{"compound": "monoclinic O2Zr", "space_group": "P21/c", "system": "arsenic at the oxygen position, charge +2, spin 1/2, on the O site with 3 Zr at a mean 2.09 Å, about C1 symmetry, nucleus: Zr with 6 O at 2.05 to 2.21 Å and 1 As at 2.58 Å, 2.58 Å from the atom with the most spin", "method": "r2SCAN on HSE06 geometries", "remark": "this charge is never the stable one", "N↑ − N↓ in the atom's Voronoi cell [electrons]": 0.058}
{"compound": "2H-Se2W", "system": "silver at the tungsten position", "method": "HSE06", "remark": "a lower state may be missing", "zero-phonon energy for electron capture at a centre of charge 0 [eV]": 0.89, "reorganization energy for electron capture by the q = 0 defect [eV]": 0.10, "mean phonon energy of the q → q − 1 electron-capture transition with q = 0 [meV]": 22, "lower bound on the Huang–Rhys factor S for electron capture in charge state 0": 4.5, "classical energy barrier to non-radiative electron capture by the defect in charge state 0 [eV]": 1.55, "PL peak position for radiative electron capture by the 0 charge state [eV]": 0.79}
{"compound": "antipolar orthorhombic (Pbca) Hf0.5Zr0.5O2 doped with 6.25 cat.% Ce", "system": "-3% biaxial strain relative to the polar phase's (111) plane, lowest-energy orientation for this phase, one Hf15Zr15Ce2O64 SQS cell", "method": "LDA", "remark": "not checked against measurements", "ΔE vs. polar Pca21 film [meV per formula unit]": -12.3}
{"compound": "bare (0001)-oriented Ru", "system": "band of the C-H stretch of CH3 bonded to N (the higher in wavenumber of 2 such; 2 modes per cell) at the reacting site before the step NMe2* + H* → HNMe2 (earlier: HNMe2 dissociates at a bond to H), lateral cell size 1.0 nm²", "method": "PBEsol", "remark": "such values missed their lab check in r2SCAN+rVV10", "harmonic freq. (intensity-weighted avg.) [cm⁻¹]": 2912}
{"compound": "CH3-terminated α-cristobalite SiO2(101) (4.9 Si-CH3/nm²)", "system": "O atom (in O2; bonded to O, and to C of the surface) of reacted O2 (turned into CH3O2 (with CH3 from the slab, on Si)), surface coverage 0.61 nm⁻²", "method": "PBEsol ΔSCF on r2SCAN+rVV10 geometries", "remark": "not checked against measurements; other products may be lower; less sure, as electrons probably drifted into a level that the hole pulls down", "EB(O 1s) − EB(O 1s of O bonded to 2 H in gas-phase H2O) [eV]": -1.03}
{"compound": "low-density non-crystalline InGaZnO4 (mass density 5.53 g/cm³)", "system": "Zn atom (bonded to 4 O; 3.15 Å from the defect) at an O vacancy holding one H (charge -1; as H on metal; the missing O was bonded to 2 In and 1 Zn; nearest metals In at 2.0 Å, In at 2.1 Å, Zn at 2.7 Å, Zn at 3.5 Å and In at 3.6 Å)", "method": "LAK on r2SCAN geometries", "remark": "such values missed their lab check; a learned potential made the glass; it may ionize in a larger cell; metals trap two of the electrons, and in HSE06 such forms are almost never as stable as charge +1", "⁶⁷Zn NQCC (C_Q) [MHz]": -21.4}
{"compound": "CH3NCH2(a) → CH2NCH2(a) + H(a) on the Si-terminated (111) face of NiSi2", "method": "RPBE//rev-vdW-DF2", "remark": "not checked against measurements", "ΔE of reaction with adsorbates at infinite separation [eV]": 0.42}
{"compound": "Ta2O5 in non-crystalline form", "system": "one H2 molecule", "method": "r2SCAN+rVV10", "remark": "not checked against measurements; a learned potential made the glass", "solution energy at the most stable site (relative to the free gas, negative if bound, median of 5 cells) [eV]": -0.10, "ZPE-corrected solution energy at the most stable site (relative to the free gas, negative if bound, median of 5 cells) [eV]": -0.01}